The reaction MoCl5 → MoCl4* + Cl* at a full inhibitor layer of iodoethane (bound by EtI → C2H5* + I*; 1.7 per nm²), less one molecule per cell, on TiN(100) (clean surface) (1.78 nm² cell) was studied in optB88-vdW//r2SCAN+rVV10 (remark: not checked against measurements; its electronic state is in doubt; the inhibitors move aside, over an unknown barrier), where its ΔE, separated reactants → adsorbed products equals -5.89 eV.
Within optB88-vdW//r2SCAN+rVV10, the reaction Si-H* + Hf(NEtMe)4 → Si-Hf(NEtMe)3* + HNEtMe (Hf(NEtMe)4 = tetrakis(ethylmethylamido)hafnium) on (101)-oriented α-cristobalite SiO2 with surface Si–H species at an areal density of 4.9 nm⁻² (1.63 nm² cell) (remark: not checked against measurements) is found to have a ΔE, separated reactants → adsorbed products of -0.10 eV, a reaction energy to the fully separated products, referenced to the separated reactants of 0.29 eV and a reaction energy for desorption of the gaseous product of 0.40 eV.